Calculated properties

Crystal & Space group & Case & Theory & Remark & Result \\
\hline
monoclinic gallium oxide & - & Ge_Ga–Fe_Ga complex, in its lowest form at each charge & HSE06 hybrid DFT & the pair may not be bound; not checked against measurements & transition level above valence band (+2/+1) 0.37 eV; pressure coefficient of the transition level's height above the valence band (+2/+1) 15 meV/GPa; pressure coefficient of the transition level's depth below the conduction band (+2/+1) 31 meV/GPa \\
amorphous SiO₂ with 4.1 OH groups/nm² & - & Cl atom (in Cl4W; bonded to W; one of 4 alike) of the adsorbed product of the step O-H* + O-WCl5* → (O)2WCl4* + HCl (earlier: WCl6 binds at O-H and loses Cl as HCl), coverage 0.69 per nm² & r2SCAN ΔSCF on r2SCAN+rVV10 geometries & not checked against measurements; one small patch, and a learned potential made the glass; the surface is metastable, as it has a lower form; the product may have lower forms & initial-state part of the Cl 2p3/2 shift (relative to Cl bonded to W in gaseous WCl6) -0.52 eV \\
bare (100) face of TiN & - & C atom (in CO; bonded to O, and to Ti of the surface) of the adsorbed product of the step CoCp(CO)2 → Co(C5H5)(CO)* + CO*, coverage 0.86 per nm² & RPBE ΔSCF on r2SCAN+rVV10 geometries & not checked against measurements; the product may have lower forms & core-level C 1s binding-energy shift (relative to C bonded to O and Co in gaseous CoCp(CO)2, after adding the adsorbate-free surface's work function) -4.21 eV \\
a single W adatom on Cu(111) with Mn in a quarter of its top layer & - & - & transition-state theory on PBEsol & not checked against measurements; a lower route may have been missed; functionals disagree on its spin; the added element's arrangement is assumed & rate per path of hopping in the easiest direction (25 °C) 2.9e-10 s⁻¹; rate per path of hopping in the easiest direction (100 °C) 7e-06 s⁻¹; rate per path of hopping in the easiest direction (250 °C) 0.70 s⁻¹; rate per path of hopping in the easiest direction (400 °C) 420 s⁻¹ \\
MoC & P-6m2 & Cd migration by the vacancy mechanism, on Mo's site, paired with a vacancy of Mo & RPBE on r2SCAN geometries & not checked against measurements; activation energies built on it missed their lab check & migration barrier (within the (001) plane) 3.67 eV; upper bound on the migration barrier (in all three dimensions) 3.67 eV; top of the highest hop in which the guest moves (above the lowest guest-vacancy pair) 2.07 eV \\
ZnO (P63mc) with Re on 2.78% of the Zn sites (1.2×10²¹ cm⁻³) & - & periodic array of neutral dopants, at the undoped r2SCAN lattice, site symmetry 1, no spin-orbit coupling & r2SCAN meta-GGA & not checked against measurements; another form is close in energy, and other methods may prefer it; the conduction band edge is ill-defined & shift on doping of the lowest level into which the conduction band edge splits (majority spin) -0.683 eV; spectral weight of the lowest level into which the conduction band edge splits (majority spin) 43 %; shift on doping of the second-lowest level into which the conduction band edge splits (majority spin) 0.632 eV; spectral weight of the second-lowest level into which the conduction band edge splits (majority spin) 45 % \\
amorphous In-Zn-O with In:Zn = 1:2 & - & H atom (neighbours Zn at 1.63 Å (which has 4 O), Zn at 1.71 Å (3 O); nearest O at 2.51 and 2.55 Å) at interstitial H (charge -1; as H on metal; nearest metals Zn at 1.6 Å, Zn at 1.7 Å, In at 2.8 Å, Zn at 2.8 Å and Zn at 3.3 Å) & r2SCAN meta-GGA & such values missed their lab check, which had only other elements; a learned potential made the glass; usually not the lowest form at this charge & quadrupole coupling C_Q of ²H 0.044 MHz; field-gradient asymmetry η 0.81 \\
crystalline LiF & Fm-3m & etch reaction LiF(s) + 2 NMe3(g) → LiF(NMe3)2(g) & ωB97M-V//r2SCAN+rVV10 & only r2SCAN+rVV10 has a lab check's verdict & overall reaction energy per atom removed 1.28 eV \\